Relaxed structures from a DFT study of Zn on Ge's site in Ge4Se3S (P-1)

They can include metastable forms and reference structures, such as a clean host or a free molecule. Learned potentials proposed many of the starting structures, and made any amorphous part.

A periodic cell (Ge31S8Se24Zn, charge -2), relaxed in r2SCAN+rVV10 with forces of up to 0.11 eV/Å left:
64
Lattice="-11.7588 0.0165 -0.0215 3.5389 -2.9523 -10.8487 -3.7098 -11.5476 0.0072" pbc="T T T"
Ge -11.792 -13.285 -9.585
Ge -5.894 -13.44 -9.516
Ge -6.968 -7.644 -9.523
Ge -9.403 -10.56 -9.424
Ge -1.019 -7.713 -9.412
Ge -4.525 -4.797 -9.42
Ge 1.392 -4.748 -9.406
Ge -3.402 -10.598 -9.314
Se -8.397 -13.812 -9.204
Se -2.512 -13.761 -9.189
Se -5.968 -10.926 -9.216
Se -9.461 -8.008 -9.182
Se -3.538 -8.047 -9.198
Se -7.025 -5.125 -9.156
Se -1.12 -5.141 -9.209
Se -0.083 -10.889 -9.008
S -8.852 -10.916 -7.026
S -3.111 -10.892 -6.964
Se -6.489 -8.003 -7.024
S -4.037 -5.167 -7.05
S -9.954 -5.096 -7.037
Se -7.61 -2.179 -6.993
Se -1.755 -2.226 -7.016
Se -0.634 -7.923 -6.92
Ge -8.784 -13.322 -6.686
Ge -2.974 -13.255 -6.683
Ge -6.445 -10.546 -6.714
Ge -3.975 -7.587 -6.718
Ge -9.915 -7.511 -6.674
Ge -1.646 -4.78 -6.717
Ge -7.58 -4.706 -6.61
Zn -0.801 -10.344 -6.135
Ge -12.476 -12.511 -4.711
Ge -10.302 -9.904 -4.414
Ge -11.202 -4.012 -4.175
Ge -7.877 -6.984 -4.092
Ge -2.094 -6.84 -4.066
Ge -5.423 -3.965 -4.09
Ge -3.146 -1.11 -4.099
Ge -4.525 -9.653 -4.04
Se -10.1 -12.33 -3.904
S -8.865 -3.829 -3.856
Se -4.368 -12.214 -3.807
S -7.711 -9.373 -3.807
S -2.122 -9.221 -3.751
Se -11.299 -6.536 -3.822
Se -5.366 -6.491 -3.752
S -3.043 -3.532 -3.76
Se -9.423 -0.62 -1.904
Se -10.804 -9.431 -1.807
Se -11.796 -3.55 -1.673
Se -8.319 -6.565 -1.587
Se -2.446 -6.389 -1.558
Se -5.983 -3.594 -1.628
Se -3.596 -0.659 -1.605
Ge -7.473 -9.638 -1.454
Se -4.908 -9.326 -1.523
Ge -8.525 -3.993 -1.538
Ge -13.292 -9.722 -1.43
Ge -2.556 -3.849 -1.394
Ge -10.827 -6.945 -1.339
Ge -6.102 -1.055 -1.339
Ge -0.071 -1.036 -1.347
Ge -4.936 -6.798 -1.207

A periodic cell (Ge31S8Se24Zn, charge -2), relaxed in r2SCAN+rVV10 with forces of up to 0.14 eV/Å left:
64
Lattice="-11.7588 0.0165 -0.0215 3.5389 -2.9523 -10.8487 -3.7098 -11.5476 0.0072" pbc="T T T"
Ge -11.787 -13.312 -9.59
Ge -5.897 -13.451 -9.535
Ge -6.959 -7.653 -9.528
Ge -9.369 -10.578 -9.42
Ge -1.013 -7.716 -9.417
Ge -4.533 -4.804 -9.444
Ge 1.391 -4.765 -9.412
Ge -3.414 -10.603 -9.347
Se -8.4 -13.821 -9.21
Se -2.504 -13.78 -9.198
Se -5.972 -10.933 -9.234
Se -9.45 -8.028 -9.19
Se -3.532 -8.05 -9.208
Se -1.122 -5.151 -9.212
Se -7.031 -5.134 -9.157
Se -0.069 -10.908 -9.027
S -4.034 -5.175 -7.069
S -8.831 -10.932 -7.031
S -3.113 -10.907 -7.006
Se -6.482 -8.013 -7.031
S -9.951 -5.117 -7.04
Se -7.595 -2.207 -6.998
Se -1.765 -2.232 -7.03
Se -0.62 -7.952 -6.925
Ge -8.751 -13.335 -6.687
Ge -2.983 -13.262 -6.697
Ge -6.424 -10.554 -6.73
Ge -3.969 -7.594 -6.725
Ge -9.904 -7.53 -6.683
Ge -1.649 -4.781 -6.724
Ge -7.579 -4.739 -6.609
Zn -12.446 -10.415 -6.428
Ge -12.432 -12.468 -4.877
Ge -10.243 -9.864 -4.35
Ge -11.173 -4.033 -4.174
Ge -4.462 -9.681 -4.05
Ge -7.91 -6.953 -4.087
Ge -2.077 -6.886 -4.072
Ge -5.432 -3.952 -4.092
Ge -3.141 -1.112 -4.105
Se -10.094 -12.312 -3.925
S -8.841 -3.861 -3.858
Se -4.357 -12.234 -3.806
S -7.753 -9.369 -3.814
Se -11.295 -6.562 -3.814
Se -5.387 -6.489 -3.789
S -3.045 -3.533 -3.775
S -2.081 -9.26 -3.73
Se -9.43 -0.644 -1.876
Se -10.793 -9.44 -1.757
Se -11.792 -3.567 -1.678
Se -8.315 -6.576 -1.576
Se -2.462 -6.401 -1.574
Se -5.983 -3.597 -1.63
Se -3.61 -0.664 -1.618
Ge -7.479 -9.647 -1.455
Se -4.922 -9.322 -1.548
Ge -8.526 -4 -1.545
Ge -13.293 -9.762 -1.398
Ge -2.554 -3.863 -1.413
Ge -6.124 -1.058 -1.37
Ge -10.824 -6.95 -1.322
Ge -4.963 -6.788 -1.263
Ge -0.065 -1.055 -1.335

A periodic cell (Ge71S18Se54Zn, charge -1, atomic moments summing to 0.5 μB), relaxed in r2SCAN+rVV10:
144
Lattice="7.2487 8.5952 -10.8559 7.1351 8.7137 10.8612 10.3895 -8.62 10.8881" pbc="T T T"
S 5.509 6.38 -7.071
Se 7.839 9.311 -7.005
Ge 7.894 6.766 -6.713
Ge 10.36 9.733 -6.73
Ge 7.541 4.649 -4.107
Ge 13.44 4.622 -4.084
Ge 10.026 7.597 -4.123
Se 9.027 10.814 -3.874
Se 10.072 5.049 -3.841
S 12.413 7.973 -3.788
Se 4.698 2.176 -1.634
Se 10.575 2.179 -1.628
Se 7.111 5.1 -1.622
Se 12.992 5.076 -1.6
Se 9.49 7.951 -1.647
Se 11.898 10.859 -1.632
Ge 6.947 7.655 -1.509
Ge 11.744 13.403 -1.473
Ge 13.935 1.82 -1.401
Ge 2.171 1.854 -1.425
Ge 8.044 1.862 -1.421
Ge 4.606 4.716 -1.352
Ge 12.852 7.616 -1.421
Ge 9.391 10.486 -1.363
Ge 10.481 4.712 -1.344
Ge 6.047 1.054 1.358
Ge 11.921 1.05 1.371
Ge 17.816 1.069 1.381
Ge 8.496 3.905 1.447
Ge 10.866 6.816 1.372
Ge 15.663 12.589 1.365
Ge 14.385 3.865 1.542
Ge 16.773 6.772 1.464
Ge 13.308 9.67 1.455
Se 3.54 0.69 1.631
Se 9.415 0.674 1.642
Se 8.355 6.45 1.625
Se 10.775 9.352 1.648
Se 13.154 12.211 1.63
Se 15.304 0.677 1.657
Se 5.968 3.586 1.651
Se 11.827 3.582 1.659
Se 14.254 6.416 1.67
Se 16.647 9.335 1.66
Se 15.555 15.123 1.651
Se 17.74 3.548 1.797
S 4.132 -2.215 3.801
S 10.012 -2.236 3.812
S 3.06 3.562 3.799
S 8.921 3.553 3.811
Se 5.388 6.491 3.842
S 7.849 9.327 3.783
S 13.743 9.307 3.819
Se 10.184 12.259 3.838
Se 6.457 0.714 3.856
Se 12.321 0.689 3.868
S 14.716 3.517 3.888
Se 11.273 6.48 3.867
Se 16.061 12.248 3.86
Se 17.16 6.495 3.951
Ge 12.394 -1.856 4.146
Ge 6.51 -1.839 4.143
Ge 8.98 1.128 4.133
Ge 14.837 1.138 4.147
Ge 5.428 3.933 4.136
Ge 11.315 3.922 4.142
Ge 7.909 6.898 4.11
Ge 13.804 6.878 4.141
Ge 10.23 9.706 4.124
Ge 16.132 9.683 4.146
Ge 12.71 12.671 4.115
Zn 17.055 3.979 4.24
Ge 19.648 6.887 4.152
Ge 16.933 1.911 6.542
Ge 19.285 4.711 6.64
Ge 14.58 -1.008 6.727
Ge 5.102 1.806 6.741
Ge 7.562 4.772 6.734
Ge 13.419 4.779 6.745
Ge 9.89 7.581 6.75
Ge 12.369 10.548 6.743
Ge 12.071 -3.977 6.774
Ge 8.667 -1.016 6.756
Ge 10.98 1.797 6.755
Ge 21.65 7.541 6.758
Ge 15.753 7.606 6.753
Ge 18.25 10.534 6.751
Se 8.716 -3.568 7.049
Se 14.596 -3.573 7.034
S 16.946 -0.638 7.02
Se 7.619 2.217 7.024
Se 13.493 2.219 7.03
Se 12.414 7.991 7.024
Se 18.289 7.988 7.041
S 11.048 -0.63 7.091
S 21.716 5.125 7.054
S 9.946 5.155 7.076
S 15.784 5.193 7.091
S 14.746 10.929 7.075
S 20.633 10.909 7.095
Se 16.43 2.282 9.118
Se 9.218 -6.447 9.247
Se 8.133 -0.663 9.239
Se 14.036 -0.667 9.223
Se 10.539 2.255 9.245
Se 7.034 5.115 9.216
Se 12.903 5.118 9.234
Se 18.775 5.095 9.163
Se 9.453 8.028 9.241
Se 11.636 -3.536 9.267
Se 15.323 8.04 9.254
Se 21.213 7.995 9.254
Ge 10.376 4.796 9.442
Ge 16.259 4.787 9.448
Ge 11.51 -0.99 9.455
Ge 8.036 1.877 9.522
Ge 13.955 1.877 9.509
Ge 18.705 7.617 9.527
Ge 6.945 7.651 9.511
Ge 12.817 7.656 9.523
Ge 9.13 -3.911 9.558
Ge 15.353 -1.799 12.236
Ge 14.278 3.986 12.227
Ge 20.163 3.98 12.227
Ge 12.964 -4.711 12.316
Ge 11.92 1.074 12.311
Ge 17.8 1.068 12.301
Ge 16.709 6.848 12.306
Ge 10.826 6.864 12.295
Ge 22.598 6.856 12.316
Se 12.847 -2.161 12.514
Se 15.276 0.743 12.514
Se 11.771 3.619 12.498
Se 17.653 3.609 12.495
Se 14.183 6.522 12.521
Se 20.068 6.513 12.521
S 12.367 0.729 14.679
Se 14.693 3.647 14.726
Ge 14.746 1.092 15.001
Ge 11.329 4.07 14.988
Ge 17.219 4.053 14.99
Ge 16.879 1.923 17.62
Se 16.93 -0.629 17.899
S 19.261 2.306 17.954

A periodic cell (Ge71S18Se54Zn, charge -2), relaxed in r2SCAN+rVV10:
144
Lattice="7.2487 8.5952 -10.8559 7.1351 8.7137 10.8612 10.3895 -8.62 10.8881" pbc="T T T"
S 5.487 6.369 -7.077
Se 7.839 9.3 -7.002
Ge 7.863 6.745 -6.664
Ge 13.432 4.598 -4.097
Ge 7.496 4.657 -4.063
Ge 10.008 7.575 -4.122
Se 9.106 10.747 -3.98
S 6.613 7.687 -3.87
S 11.489 13.735 -3.865
Se 4.191 4.962 -3.847
Se 10.046 5.034 -3.846
S 12.405 7.959 -3.806
Se 9.48 7.946 -1.653
Se 4.695 2.133 -1.619
Se 10.565 2.16 -1.628
Se 7.134 4.988 -1.561
Se 12.997 5.055 -1.613
Ge 6.933 7.573 -1.552
Se 11.874 10.854 -1.645
Ge 11.745 13.42 -1.53
Ge 2.17 1.838 -1.424
Ge 8.031 1.838 -1.417
Ge 13.922 1.781 -1.415
Ge 10.478 4.691 -1.354
Ge 12.845 7.603 -1.445
Ge 9.34 10.49 -1.419
Ge 4.615 4.665 -1.337
Ge 11.924 1.028 1.357
Ge 6.044 1.051 1.352
Ge 17.78 1.144 1.365
Ge 8.49 3.883 1.441
Ge 10.865 6.799 1.354
Ge 16.77 6.775 1.438
Ge 13.308 9.663 1.44
Ge 15.653 12.608 1.362
Ge 14.409 3.852 1.549
Se 3.532 0.692 1.64
Se 9.412 0.654 1.628
Se 11.839 3.559 1.631
Se 8.355 6.436 1.621
Se 10.774 9.341 1.619
Se 16.648 9.345 1.635
Se 13.14 12.206 1.624
Se 15.287 0.689 1.655
Se 5.962 3.573 1.662
Se 14.249 6.413 1.653
Se 15.546 15.141 1.681
Se 17.718 3.585 1.874
S 7.85 9.322 3.749
S 10.014 -2.254 3.802
S 4.144 -2.228 3.795
Se 6.468 0.687 3.846
S 8.932 3.53 3.807
S 3.07 3.567 3.811
Se 5.386 6.493 3.815
S 13.744 9.302 3.805
Se 10.173 12.243 3.814
Se 16.064 12.242 3.849
Se 12.299 0.669 3.863
S 14.707 3.545 3.889
Se 11.276 6.454 3.851
Se 17.147 6.542 3.924
Ge 6.524 -1.861 4.125
Ge 12.399 -1.874 4.129
Ge 3.133 1.135 4.145
Ge 8.995 1.109 4.123
Ge 11.332 3.891 4.119
Ge 7.907 6.899 4.101
Ge 13.806 6.87 4.124
Ge 10.23 9.692 4.101
Ge 16.137 9.674 4.126
Ge 12.698 12.66 4.109
Ge 14.815 1.17 4.168
Ge 5.446 3.945 4.165
Ge 19.636 6.926 4.15
Zn 17.112 4.053 4.486
Ge 17.111 2.006 6.111
Ge 19.228 4.536 6.339
Ge 14.675 -1.094 6.708
Ge 8.665 -1.02 6.748
Ge 5.102 1.801 6.737
Ge 10.975 1.79 6.739
Ge 13.365 4.785 6.744
Ge 12.375 10.517 6.747
Ge 18.233 10.52 6.746
Ge 12.068 -4.004 6.775
Ge 7.529 4.79 6.771
Ge 9.895 7.559 6.755
Ge 15.706 7.625 6.766
Se 8.709 -3.574 7.038
Se 7.614 2.227 7.01
Se 13.473 2.211 7.001
Se 6.584 7.997 7.006
Se 12.425 7.962 7.023
Se 18.27 7.982 7.004
S 11.049 -0.645 7.07
S 9.939 5.146 7.072
S 15.71 5.227 7.085
S 14.738 10.898 7.085
S 20.627 10.888 7.079
Se 16.458 2.259 8.951
Se 18.773 5.032 8.976
Se 8.13 -0.675 9.231
Se 14.064 -0.689 9.196
Se 10.523 2.239 9.232
Se 21.218 7.955 9.219
Se 9.208 -6.458 9.255
Se 11.636 -3.542 9.263
Se 7.065 5.102 9.266
Se 12.894 5.091 9.252
Se 9.464 8.012 9.254
Se 15.327 8.009 9.265
Ge 11.539 -0.984 9.43
Ge 16.301 4.71 9.425
Ge 10.368 4.782 9.437
Ge 8.023 1.864 9.506
Ge 14.035 1.86 9.469
Ge 18.705 7.513 9.464
Ge 6.954 7.637 9.516
Ge 12.819 7.624 9.53
Ge 9.123 -3.916 9.55
Ge 15.34 -1.807 12.192
Ge 14.284 3.976 12.197
Ge 20.161 3.976 12.196
Ge 12.916 -4.698 12.312
Ge 11.92 1.077 12.281
Ge 17.793 1.06 12.255
Ge 16.714 6.826 12.285
Ge 10.811 6.867 12.293
Ge 22.599 6.864 12.295
Se 12.834 -2.149 12.508
Se 15.273 0.736 12.472
Se 11.771 3.619 12.482
Se 17.645 3.606 12.462
Se 14.189 6.508 12.494
Se 20.068 6.507 12.487
S 12.376 0.755 14.658
Se 14.699 3.637 14.708
Ge 14.761 1.088 14.977
Ge 17.223 4.038 14.968
Ge 11.331 4.058 14.974
Ge 14.457 -1.126 17.583
Ge 16.877 1.916 17.625
S 19.257 2.289 17.951

A periodic cell (Ge71S18Se54Zn), relaxed in r2SCAN+rVV10:
144
Lattice="7.2487 8.5952 -10.8559 7.1351 8.7137 10.8612 10.3895 -8.62 10.8881" pbc="T T T"
S 5.502 6.392 -7.063
Ge 7.879 6.797 -6.714
Ge 10.345 9.741 -6.742
Ge 7.55 4.63 -4.118
Ge 13.433 4.623 -4.103
Ge 10.024 7.594 -4.121
Ge 12.342 10.401 -4.106
Se 10.077 5.038 -3.844
S 12.406 7.974 -3.786
Se 4.698 2.176 -1.646
Se 10.577 2.172 -1.637
Se 7.112 5.091 -1.631
Se 12.992 5.074 -1.611
Se 9.491 7.946 -1.639
Se 11.91 10.849 -1.614
Ge 2.175 1.846 -1.438
Ge 8.051 1.843 -1.424
Ge 13.938 1.835 -1.418
Ge 4.606 4.712 -1.362
Ge 6.962 7.63 -1.441
Ge 12.848 7.612 -1.42
Ge 11.76 13.388 -1.43
Ge 10.482 4.708 -1.348
Ge 9.403 10.483 -1.347
Ge 11.918 1.041 1.364
Ge 17.834 0.957 1.353
Ge 6.055 1.053 1.358
Ge 10.864 6.826 1.364
Ge 16.749 6.849 1.409
Ge 13.295 9.674 1.448
Ge 15.643 12.609 1.359
Se 17.816 3.486 1.525
Ge 8.492 3.91 1.455
Ge 14.298 3.877 1.464
Se 15.318 0.649 1.632
Se 3.549 0.681 1.628
Se 9.422 0.669 1.642
Se 8.358 6.451 1.625
Se 13.141 12.214 1.635
Se 5.963 3.586 1.658
Se 11.782 3.583 1.663
Se 14.237 6.432 1.655
Se 10.766 9.36 1.651
Se 16.64 9.368 1.662
Se 15.555 15.135 1.658
Zn 16.826 4.213 3.562
S 4.134 -2.214 3.803
S 10.013 -2.231 3.815
S 3.033 3.57 3.785
S 8.912 3.551 3.82
Se 5.385 6.495 3.848
S 7.854 9.329 3.796
S 13.733 9.325 3.815
Se 10.177 12.261 3.846
Se 6.455 0.715 3.859
Se 12.339 0.692 3.862
Se 18.212 0.739 3.863
S 14.704 3.482 3.854
Se 11.261 6.488 3.866
Se 17.189 6.537 3.94
Se 16.051 12.271 3.862
Ge 12.393 -1.855 4.149
Ge 6.515 -1.84 4.142
Ge 8.978 1.121 4.134
Ge 14.869 1.077 4.122
Ge 5.418 3.941 4.141
Ge 7.911 6.902 4.114
Ge 13.787 6.897 4.141
Ge 10.235 9.708 4.137
Ge 12.7 12.679 4.122
Ge 18.578 12.671 4.136
Ge 11.293 3.934 4.16
Ge 16.113 9.72 4.152
Ge 12.067 -3.983 6.745
Ge 8.655 -1.016 6.744
Ge 14.532 -1.013 6.747
Ge 13.466 4.744 6.742
Ge 7.573 4.763 6.731
Ge 9.897 7.573 6.742
Ge 12.37 10.536 6.734
Ge 18.252 10.525 6.744
Ge 10.973 1.791 6.758
Ge 16.837 1.813 6.781
Ge 19.322 4.764 6.772
Ge 15.788 7.55 6.755
Ge 21.65 7.557 6.765
Se 8.708 -3.57 7.021
Se 14.591 -3.57 7.027
Se 7.621 2.208 7.021
Se 13.498 2.191 7.037
Se 19.376 2.199 7.049
Se 12.423 7.981 7.02
Se 18.308 7.975 7.043
S 11.038 -0.633 7.077
S 16.914 -0.61 7.078
S 9.956 5.145 7.065
S 15.848 5.125 7.081
S 21.704 5.129 7.087
S 14.751 10.919 7.07
S 20.632 10.91 7.078
Se 9.213 -6.442 9.213
Se 11.632 -3.537 9.234
Se 8.126 -0.664 9.23
Se 14.005 -0.673 9.235
Se 10.542 2.244 9.248
Se 7.038 5.116 9.214
Se 12.921 5.109 9.227
Se 9.458 8.021 9.232
Se 15.336 8.016 9.245
Se 16.417 2.239 9.269
Se 18.799 5.106 9.252
Se 21.221 8.01 9.258
Ge 11.477 -1.003 9.441
Ge 10.393 4.785 9.433
Ge 16.266 4.783 9.447
Ge 9.129 -3.91 9.522
Ge 8.036 1.874 9.518
Ge 13.909 1.862 9.534
Ge 12.83 7.645 9.519
Ge 18.715 7.643 9.539
Ge 6.952 7.653 9.505
Ge 15.374 -1.789 12.237
Ge 14.281 3.986 12.23
Ge 20.16 3.977 12.234
Ge 13.078 -4.711 12.297
Ge 11.929 1.076 12.311
Ge 17.81 1.069 12.315
Ge 16.709 6.841 12.31
Ge 22.589 6.825 12.313
Ge 10.832 6.855 12.295
Se 12.866 -2.172 12.49
Se 15.282 0.746 12.523
Se 11.775 3.611 12.504
Se 17.654 3.608 12.5
Se 14.184 6.52 12.521
Se 20.061 6.511 12.525
S 12.376 0.704 14.674
Se 14.691 3.649 14.726
Ge 12.467 -1.725 14.984
Ge 14.754 1.096 15.008
Ge 17.216 4.057 14.995
Ge 16.883 1.916 17.596
Se 16.928 -0.639 17.893
S 19.265 2.303 17.944

A periodic cell (Ge71S18Se54Zn, charge -2), relaxed in r2SCAN+rVV10 with forces of up to 0.10 eV/Å left:
144
Lattice="7.2487 8.5952 -10.8559 7.1351 8.7137 10.8612 10.3895 -8.62 10.8881" pbc="T T T"
S 5.489 6.37 -7.066
Se 7.838 9.318 -6.987
Ge 7.861 6.763 -6.652
Ge 10.37 9.743 -6.701
Ge 13.44 4.61 -4.075
Ge 10.014 7.587 -4.108
Ge 12.343 10.406 -4.109
Ge 7.49 4.677 -4.024
Se 9.103 10.768 -3.958
S 6.633 7.667 -3.855
Se 4.196 4.966 -3.828
Se 10.049 5.042 -3.833
S 12.412 7.967 -3.788
S 11.471 13.748 -3.847
Se 4.695 2.124 -1.61
Se 10.565 2.164 -1.623
Se 12.985 5.062 -1.6
Se 9.48 7.945 -1.639
Se 11.864 10.86 -1.638
Se 7.139 4.992 -1.517
Ge 6.934 7.569 -1.534
Ge 11.746 13.42 -1.518
Ge 2.169 1.833 -1.402
Ge 8.028 1.841 -1.404
Ge 13.925 1.785 -1.401
Ge 12.846 7.61 -1.427
Ge 9.335 10.487 -1.408
Ge 4.62 4.663 -1.316
Ge 10.47 4.697 -1.339
Ge 6.045 1.048 1.366
Ge 11.928 1.029 1.379
Ge 17.78 1.164 1.375
Ge 10.869 6.795 1.375
Ge 15.66 12.615 1.379
Ge 8.496 3.882 1.46
Ge 16.775 6.767 1.451
Ge 13.315 9.669 1.452
Se 9.415 0.656 1.643
Ge 14.418 3.856 1.582
Se 8.361 6.431 1.641
Se 10.78 9.339 1.647
Se 13.15 12.212 1.637
Se 3.534 0.694 1.656
Se 15.292 0.705 1.663
Se 5.967 3.573 1.69
Se 11.839 3.56 1.655
Se 14.259 6.414 1.675
Se 16.653 9.341 1.653
Se 15.545 15.15 1.696
Se 17.706 3.596 1.896
S 10.014 -2.257 3.811
S 4.142 -2.231 3.804
S 8.933 3.527 3.818
S 3.064 3.572 3.814
Se 5.389 6.495 3.835
S 7.844 9.322 3.762
S 13.748 9.3 3.814
Se 10.17 12.243 3.832
Se 6.464 0.692 3.861
Se 12.299 0.669 3.879
S 14.702 3.549 3.918
Se 11.277 6.457 3.867
Se 17.149 6.548 3.943
Se 16.058 12.248 3.87
Ge 6.517 -1.857 4.143
Ge 12.396 -1.872 4.146
Ge 8.993 1.105 4.135
Ge 11.335 3.892 4.136
Ge 7.905 6.897 4.113
Ge 13.808 6.869 4.14
Ge 10.221 9.689 4.117
Ge 16.141 9.677 4.144
Ge 12.698 12.659 4.118
Ge 14.82 1.17 4.177
Ge 5.426 3.946 4.178
Ge 19.643 6.913 4.154
Zn 17.071 4.1 4.616
Ge 17.108 2.008 6.135
Ge 19.253 4.575 6.421
Ge 14.698 -1.097 6.719
Ge 12.077 -4.003 6.797
Ge 8.679 -1.025 6.76
Ge 10.978 1.795 6.757
Ge 7.533 4.788 6.778
Ge 13.366 4.784 6.757
Ge 9.896 7.566 6.772
Ge 15.702 7.647 6.791
Ge 12.384 10.516 6.761
Ge 18.242 10.529 6.757
Se 7.605 2.224 7.034
Se 13.471 2.213 7.014
Se 6.58 8 7.018
Se 12.425 7.956 7.049
Se 18.268 7.991 7.021
Se 8.718 -3.577 7.058
S 11.055 -0.64 7.087
S 9.937 5.152 7.094
S 15.708 5.24 7.082
S 14.745 10.902 7.098
S 20.632 10.898 7.1
Se 16.449 2.265 8.962
Se 18.764 5.039 9.015
Se 8.133 -0.667 9.232
Se 14.071 -0.686 9.2
Se 10.525 2.246 9.247
Se 21.212 7.963 9.24
Se 9.212 -6.456 9.255
Se 11.634 -3.548 9.284
Se 7.066 5.108 9.269
Se 12.889 5.09 9.25
Se 9.456 8.011 9.265
Se 15.322 8.013 9.291
Ge 11.547 -0.989 9.444
Ge 16.283 4.701 9.429
Ge 8.025 1.874 9.524
Ge 14.039 1.863 9.478
Ge 10.359 4.785 9.455
Ge 18.703 7.531 9.483
Ge 6.95 7.644 9.526
Ge 9.128 -3.918 9.573
Ge 12.816 7.622 9.555
Ge 15.341 -1.808 12.217
Ge 14.287 3.974 12.219
Ge 20.17 3.973 12.216
Ge 12.896 -4.698 12.32
Ge 11.923 1.082 12.301
Ge 17.801 1.063 12.271
Ge 16.714 6.83 12.3
Ge 10.809 6.874 12.307
Ge 22.601 6.885 12.313
Se 12.835 -2.149 12.511
Se 15.281 0.74 12.492
Se 11.779 3.624 12.491
Se 17.656 3.606 12.477
Se 14.189 6.507 12.521
Se 20.07 6.507 12.514
S 12.377 0.746 14.673
Se 14.701 3.634 14.725
Ge 14.756 1.083 14.99
Ge 17.222 4.036 14.978
Ge 11.328 4.053 14.981
Ge 14.452 -1.103 17.603
Ge 16.889 1.917 17.635
S 19.264 2.289 17.972

A periodic cell (Ge31S8Se24Zn, charge -2), relaxed in r2SCAN+rVV10:
64
Lattice="-11.7588 0.0165 -0.0215 3.5389 -2.9523 -10.8487 -3.7098 -11.5476 0.0072" pbc="T T T"
Ge -11.802 -13.275 -9.653
Ge -6.984 -7.628 -9.555
Ge -5.89 -13.427 -9.538
Ge -9.41 -10.537 -9.495
Ge -1.036 -7.694 -9.447
Ge -4.534 -4.788 -9.45
Ge 1.371 -4.721 -9.439
Ge -3.392 -10.578 -9.326
Se -8.398 -13.8 -9.248
Se -2.522 -13.735 -9.219
Se -5.958 -10.909 -9.237
Se -9.476 -7.99 -9.218
Se -3.551 -8.031 -9.229
Se -7.037 -5.107 -9.199
Se -1.14 -5.123 -9.243
Se -0.089 -10.868 -9.13
S -8.887 -10.897 -7.07
Se -6.508 -7.985 -7.053
S -9.971 -5.071 -7.077
S -4.05 -5.146 -7.078
Se -7.632 -2.14 -7.055
S -3.104 -10.875 -6.963
Se -0.655 -7.905 -6.958
Se -1.759 -2.208 -7.041
Ge -8.813 -13.304 -6.734
Ge -2.976 -13.243 -6.704
Ge -6.479 -10.526 -6.74
Ge -3.992 -7.566 -6.749
Ge -9.936 -7.491 -6.699
Ge -1.656 -4.765 -6.748
Ge -7.596 -4.668 -6.659
Zn -0.935 -10.26 -5.944
Ge -12.513 -12.555 -4.634
Ge -10.376 -9.954 -4.568
Ge -11.247 -3.98 -4.205
Ge -6.88 -12.645 -4.115
Ge -4.596 -9.621 -4.073
Ge -7.83 -7.016 -4.146
Ge -2.11 -6.797 -4.11
Ge -5.43 -3.972 -4.127
Se -10.119 -12.351 -3.946
Se -11.306 -6.501 -3.878
S -8.904 -3.767 -3.899
Se -4.396 -12.189 -3.843
S -7.635 -9.379 -3.841
S -2.157 -9.18 -3.79
Se -5.342 -6.485 -3.751
S -3.059 -3.52 -3.786
Se -10.81 -9.416 -1.929
Se -9.434 -0.603 -1.935
Se -8.322 -6.541 -1.651
Se -6.007 -3.576 -1.666
Se -11.818 -3.524 -1.7
Se -2.423 -6.373 -1.595
Ge -8.541 -3.978 -1.573
Se -3.609 -0.646 -1.628
Ge -13.277 -9.692 -1.484
Ge -7.461 -9.618 -1.492
Se -4.888 -9.332 -1.546
Ge -10.824 -6.942 -1.403
Ge -2.573 -3.837 -1.419
Ge -6.116 -1.032 -1.375
Ge -0.096 -1.01 -1.385
Ge -4.893 -6.818 -1.168

A periodic cell (Ge31S8Se24Zn), relaxed in HSE06:
64
Lattice="-11.7588 0.0165 -0.0215 3.5389 -2.9523 -10.8487 -3.7098 -11.5476 0.0072" pbc="T T T"
Ge -11.734 -13.501 -9.569
Ge -5.893 -13.423 -9.51
Ge -9.237 -10.566 -9.46
Ge -6.945 -7.644 -9.513
Ge -1.06 -7.612 -9.48
Se 0.016 -10.989 -9.39
Ge -3.52 -10.593 -9.42
Ge -4.52 -4.792 -9.424
Ge 1.36 -4.806 -9.424
Se -8.376 -13.806 -9.203
Se -2.479 -13.827 -9.221
Se -6.015 -10.888 -9.198
Se -9.437 -8.036 -9.237
Se -3.556 -8.048 -9.194
Se -7.034 -5.119 -9.197
Se -1.17 -5.105 -9.2
Zn -0.985 -10.245 -7.353
S -8.898 -10.909 -7.079
S -4.071 -5.155 -7.06
S -9.936 -5.148 -7.081
Se -7.632 -2.17 -7.066
S -3.111 -10.985 -7.028
Se -6.533 -7.974 -7.009
Se -1.745 -2.22 -7.02
Se -0.602 -7.923 -6.947
Ge -2.932 -13.37 -6.721
Ge -8.836 -13.31 -6.712
Ge -6.523 -10.514 -6.701
Ge -9.84 -7.558 -6.738
Ge -4.017 -7.558 -6.704
Ge -7.573 -4.71 -6.716
Ge -1.697 -4.747 -6.714
Ge -4.338 -9.759 -4.134
Ge -10.222 -9.696 -4.092
Ge -2 -6.962 -4.149
Ge -7.893 -6.92 -4.129
Ge -11.309 -3.959 -4.13
Ge -5.435 -3.963 -4.119
Ge -3.113 -1.164 -4.133
Ge -9.016 -1.15 -4.113
Se -10.193 -12.26 -3.828
Se -4.306 -12.299 -3.82
S -1.96 -9.364 -3.77
S -7.846 -9.327 -3.783
Se -11.243 -6.499 -3.835
Se -5.377 -6.502 -3.835
S -3.056 -3.568 -3.786
S -8.93 -3.547 -3.791
Se -4.871 -9.385 -1.659
Se -2.446 -6.47 -1.658
Se -10.762 -9.354 -1.622
Se -8.336 -6.447 -1.631
Se -11.843 -3.587 -1.649
Se -5.962 -3.58 -1.635
Se -9.44 -0.678 -1.631
Se -3.555 -0.685 -1.64
Ge -13.287 -9.687 -1.431
Ge -7.387 -9.704 -1.42
Ge -8.477 -3.916 -1.42
Ge -2.6 -3.946 -1.422
Ge -4.937 -6.857 -1.333
Ge -10.834 -6.822 -1.334
Ge -6.052 -1.052 -1.345
Ge -0.178 -1.077 -1.324
